Simulation summary

HI adsorbed on bare NiSi(010), in the setting Pnma, whose b is the shortest axis, coverage 0.89 per nm², intact / RPBE (remark: the thin slab distorts; at best metastable, as a reacted form is lower in r2SCAN+rVV10) / shortest I(adsorbate)-Ni(surface) bond length 2.76 angstrom
cyclo[CH(SiI3)CHCHCHCH] adsorbed on Ni-terminated δ-Ni2Si(100) (axes b < a < c) / rev-vdW-DF2 / shortest adsorbate-to-substrate I–Ni bond distance 2.62 angstrom / shortest adsorbate-to-substrate C–Ni bond distance 2.08 angstrom / length of the longest I-Si bond within the adsorbed species 2.57 angstrom / Si–C bond length in the adsorbate 1.89 angstrom / d_max(C-C) within the adsorbate 1.52 angstrom
CH3I adsorbate on the Al/Ni-terminated NiAl(110) facet / rev-vdW-DF2 / shortest adsorbate-to-substrate I–Ni bond distance 2.66 angstrom / length of the longest C-H bond within the adsorbed species 1.10 angstrom / C–I bond length in the adsorbate 2.19 angstrom